compound & space group & system & method & result \\
\hline
orthorhombic gallium(I) tetrachloroaluminate & Pnna, #52 & - & HSE & calculated smallest valence-to-conduction band separation at the same k-point 5.50 eV \\
tetragonal Ba3O5S2Sn2 & P4/mmm, #123 & - & G0W0 from r2SCAN & G₀W₀ onset energy for fast impact ionization by hot electrons 11.1 eV; calculated G0W0 quasiparticle gap used in the ionisation rate calculation 2.01 eV; onset of fast hole impact ionization (II) in one-shot GW 5.6 eV; G0W0 electron lifetime at 15 eV above the CBM 1.68 fs \\
cubic sodium fluoride & Pm-3m, #221 & - & r²SCAN & net magnetic moment μ 0.00 Bohr magnetons per atom \\
chalcopyrite As2MgSn & - & temperature: 600, bands: hse06, carriers: electrons, doping: 19 & AMSET without the carriers' screening of phonons (r2SCAN's bands fitted to HSE06's, with spin-orbit coupling) & AMSET-calculated electron mobility μe at 600 K 549 cm² V⁻¹ s⁻¹; μe (AMSET, 600 K, second-best axis) 523 cm² V⁻¹ s⁻¹; POP share of the total electron scattering rate at 600 K (pure crystal) 94 %; 1/τ_POP (electrons, pure crystal, 600 K) 23.4 per ps; AMSET-calculated mobility at 600 K for an electron concentration of 10¹⁹ cm⁻³ 283 cm² V⁻¹ s⁻¹; AMSET n-type conductivity at 600 K for n = 10¹⁹ cm⁻³ 453 S/cm \\
trigonal Cd4Mg2NaTe8Y & P-3m1, #164 & - & r2SCAN+rVV10 & ΔEf -0.89 eV per atom \\
TiNiSi-type CoGeMn & - & (101) surface plane & r²SCAN & γ_surf 1.44 J m⁻² \\
trigonal H2OSr2 & P-3m1, #164 & - & HSE & net magnetic moment μ 0.00 Bohr magnetons per atom \\
orthorhombic InO4W & Pnma, #62 & compare: mixture & RPBE & RPBE band gap 3.58 eV \\
trigonal Au7Ga3InO14Rh3 & P-3, #147 & - & HSE & calculated Eg^SOC 1.54 eV \\
rhombohedral BaK2Mo2O8 & R-3m, #166 & (11-20) surface plane & r2SCAN+rVV10 & γ_surf 0.54 J m⁻² \\
triclinic AlFeO8V2 & P-1, #2 & - & derived from displacements and Berry phases for the dielectric response (r2SCAN+U) & lowest polar phonon frequency 126 cm^-1 \\
rhombohedral HfMoNb4Ti2 & R-3m, #166 & (10-17) surface plane & r²SCAN & γ_surf 2.20 J m⁻² \\